Simulation summary

crystal; case; method; remark; total energy difference, heaped or upright configuration minus flat-lying configuration [eV]
a 4-atom Mg cluster on TiN(111), with a full layer of O in the places of the next N; unreacted with the surface; DFT (PBEsol); "the same calculation in r2SCAN+rVV10 missed its lab check; an idealized termination"; 1.08
a 3-atom Mn cluster on bare GaAs(110); unreacted with the surface; DFT (PBEsol); "the same calculation in r2SCAN+rVV10 missed its lab check; may include a change of the surface itself; an atom lies within the surface; rests on an intact structure that is metastable against reacting with the surface"; -0.23
Pt_5/θ-TaN(0001):NH (1 ML, on the next N sites); unreacted with the surface; RPBE; "the same calculation in r2SCAN+rVV10 missed its lab check; a lower flat form between the capping groups may have been missed; another search's cluster is lower in this method; a larger cell may hold a lower, longer shape; rests on an intact structure that is metastable against reacting with the surface; an idealized termination"; -0.66
a 3-atom Sb cluster on monolayer MoTe2; unreacted with the surface; r2SCAN+rVV10; this method missed its lab check; 0.29
cluster of 4 Ag atoms on a MoSe₂ monolayer; unreacted with the surface; DFT (PBEsol); the same calculation in r2SCAN+rVV10 missed its lab check; -0.20
Zn_4/β-Si₃N₄(101̄0), NH₂ density 4.5 nm⁻², NH density 4.5 nm⁻²; unreacted with the surface; DFT (PBEsol); "the same calculation in r2SCAN+rVV10 missed its lab check; may include a change of the surface itself"; -0.75